Calculated properties

Q: What does PBEsol give for a (100)-oriented surface of LiP15Tb16 (space group Im-3m, #229)?
A: The surface energy γ is 0.8 J/m^2.

Q: What does r2SCAN give for a (011)-oriented surface of FeMn (space group Pmma, #51) (remark: perhaps lowered by a distortion)?
A: The surface energy γ is 1.7 J/m^2.

Q: What does r2SCAN+rVV10 give for a (100)-oriented surface of Bi4K5 (space group C2/m, #12)?
A: The surface energy γ is 0.2 J/m^2.

Task: estimate the r2SCAN result for a (100)-oriented surface of sanbornite (BaO5Si2).
Answer: surface energy γ 0.5 J/m^2

Task: estimate the RPBE result for a (001)-oriented surface of Ge5SbTe7 (space group Cm, #8).
Answer: surface energy γ 0.0 J/m^2

Task: estimate the r2SCAN result for a (013)-oriented surface of MoPt3Si4 (space group Pnma, #62).
Answer: surface energy γ 1.8 J/m^2

Q: What does r2SCAN+rVV10 give for the (1-10) surface of NbSb7F40 (space group P-1)?
A: The surface energy γ is 0.1 J/m^2.

Q: What does r2SCAN+rVV10 give for the (001) surface of BiCd2AlO6 (space group P21/c)?
A: The surface energy γ is 1.4 J/m^2.

Q: What does r2SCAN give for a (001)-oriented surface of As4FeNi (space group P2_1/c, #14)?
A: The surface energy γ is 0.8 J/m^2.

Task: estimate the r2SCAN+rVV10 result for a (110)-oriented surface of BiLaPd (space group F-43m, #216).
Answer: surface energy γ 1.1 J/m^2

Q: What does r2SCAN give for the (001) surface of RaMn2P2 (space group I4/mmm) (no spin)?
A: The surface energy γ is 0.7 J/m^2.

Task: estimate the r2SCAN result for the (0001) surface of ThHf2N3 (space group P-3m1).
Answer: surface energy γ 2.3 J/m^2